PBEsol on HSE06 geometries gives Co on In's site in bixbyite In2O3 in Ia-3 (charge +1, spin 1/2, on the In site with 6 O at a mean 2.18 Å, about S6 symmetry, nucleus: In with 6 O at 2.12 to 2.27 Å, 3.3 Å from the atom with the most spin, mean of 6 alike) a ¹¹⁵In nuclear quadrupole coupling constant of 147 MHz and a N↑ − N↓ in the atom's Voronoi cell of 0.001 electrons.